Simulation summary

RuCoAl2 (space group Fm-3m) (-0.8% uniaxial strain along [111]) was studied in PBE, where its frequency of the lowest Γ-point optical mode (negative values denote imaginary frequencies) equals 213.7 cm⁻¹.

Within r2SCAN, the cobalt nickel silicide Co₂NiSi₆ (space group Cmcm) (remark: doubtful: it includes the strain energy of another functional's geometry) is found to have an E − E(I4/mmm ordering) of -3.538 meV per atom.

Within PBE, ordered PbS₀.₂Te₀.₈ (space group I4/mmm) is found to have a volume of 33.9 Å³/atom.

Within RPBE, ReO3-type WO₃ is found to have a calculated energy band gap of 0.62 eV. In experiments on WO3 (monoclinic, P21/c), the band gap is 2.8 eV.

SrY2Ta2O9 (space group I4/mmm) (at 4 GPa) was studied in r2SCAN, where its lattice constant a equals 3.892 Å, its unit cell dimension c equals 24.14 Å, its crystallographic density D_x equals 7.003 g/cm³ and its ⟨d_NN⟩ equals 2.069 Å.

Within PBE+D3(BJ), the tantalum platinum sulfide TaPt₄S₁₀ (space group C2/m) (-3% biaxial strain parallel to (100)) is found to have a maximum first-shell S–neighbour separation r_max of 2.476 Å and a strain perpendicular to the (100) plane of 2.984 %.

Cs2NaAlF6 (space group Fm-3m) (on the lattice of Cs2NaFeF6) was studied in AM05, where its electron effective mass m* equals 0.45 m0.

Within LDA, ordered AlP₀.₅As₀.₅ (space group P4̄m2) (sheared by +1.8% between the [100] and [001] axes) is found to have a total energy per atom referenced to zero strain of 1.268 meV per atom and a shearing stress (τ) of 1.069 GPa.

the Co-Fe compound CoFe (space group R3̄m) (pressurized to 7.5 GPa) was studied in MEAM (force field), where its enthalpy per atom referenced to the CsCl-type polymorph equals -30.63 meV per atom.

Within GW (G0W0 from PBE), h-MgO (space group P63/mmc) is found to have a calculated minimum vertical band gap of 5.480 eV. As measured, MgO (rock salt, Fm-3m) has a band gap of 7.7 eV.

lisitsynite (KBSi₂O₆) (+3% uniaxial deformation along [001], cell otherwise fixed) was studied in PET-OMat-S+D3(BJ) (machine-learned potential), where its total energy per atom referenced to zero strain equals 5.136 meV per atom and its stress along the uniaxial loading direction (positive for tension) equals 4.419 GPa.

ordered Pd₂Ge₀.₅Si₀.₅ (space group Pmmn) was studied in r2SCAN, where its calculated energy band gap equals 0.00 eV.